compound	space group	method	result	lab value
hcp Zn	P6₃/mmc, no. 194	PBEsol	DOS within ~0.4 eV of EF 0.220 states/eV per atom; Drude plasma energy ħω_p averaged over directions 8.928 eV; bare in-plane plasma frequency ωp,ab 8.509 eV; ωp ∥ c 9.712 eV; directionally averaged resistivity–mean free path product 9.776 10⁻¹⁶ Ω m²; resistivity–mean free path product in the basal plane 10.37 10⁻¹⁶ Ω m²	plasma energy = 10 eV, plasma energy = 10.01 eV
monoclinic MnSb₂Se₄	C2/m, no. 12	rev-vdW-DF2	highest spin magnetic moment among all atomic sites 4.165 Bohr magnetons	-